crystal & space group & system & measured & method & computed bandgap [eV] \\
\hline
CdZnS2 & P3m1 & - & - & GW (G₀W₀@LDA) & 2.51 \\
TiN & - & +1.5% biaxial strain in the (110) plane, other dimensions held & unstrained TiN (rock-salt (B1), Fm-3m): band gap 0 eV (a metal, no gap) & GGA-PBE & 0.00 \\